First-principles data

r2SCAN+rVV10 gives a short-circuited RuO2(101)/AlN(0001)/RuO2(101) capacitor with a wurtzite film and O-terminated electrodes (8 cation planes thick, rutile RuO2 strained to fit the film, single domain, polarized from bottom to top, with one N moved from the film's outermost layer into the electrode at the bottom interface, one per 50 Å², neutral cell, planes counted from the interface that the polarization points away from) (remark: not checked against measurements; an electrode reconstructed; the vacancy moved or changed its form; the defect may be spread over several sites) a mean cation Bader charge in cation plane 7 of 2.40 e and a mean cation Bader charge in cation plane 8 of 2.38 e.
r2SCAN+rVV10 predicts that polar o-phase (Pca21) HfO2(001) with RuAl(110) top and bottom contacts shorted together (8 cation planes thick, CsCl-type RuAl strained to fit the film, abrupt single-domain model, polarization counted from cubic fluorite, polarized from bottom to top, with one O moved from the film's outermost layer into the electrode at the top interface, one per 79 Å², neutral cell, planes counted from the interface that the polarization points away from) (remark: not checked against measurements) has a mean cation Bader charge in cation plane 7 of 2.64 e and a mean cation Bader charge in cation plane 8 of 2.28 e.
r2SCAN+rVV10 gives an MFM capacitor at V = 0 (film: Pca21 Hf0.5Zr0.5O2 (001), both electrodes: W (110)) (8 cation planes thick, ordered alloy, bcc W strained to fit the film, single domain, polarization counted from cubic fluorite, with Sn in place of all the outermost cations at its top interface, polarized away from the top interface, planes counted from the interface that the polarization points away from) (remark: not checked against measurements; an interface reacted) a mean cation Bader charge in cation plane 7 of 2.66 e and a mean cation Bader charge in cation plane 8 of 2.31 e.
r2SCAN+rVV10 predicts that a short-circuited TiN(111)/Al0.67Sc0.33N(0001)/TiN(111) capacitor with a wurtzite film and Ti-terminated electrodes (8 cation planes thick, ordered alloy with zigzag chains of the rarer cation, rock-salt TiN strained to fit the film, abrupt single-domain model, with Ru in place of the metal of the electrode's first plane at its top interface, polarized away from the top interface, planes counted from the interface that the polarization points away from) (remark: not checked against measurements; the electrode is strained by up to 5.6%; an electrode reconstructed) has a mean cation Bader charge in cation plane 7 of 2.23 e and a mean cation Bader charge in cation plane 8 of 1.74 e.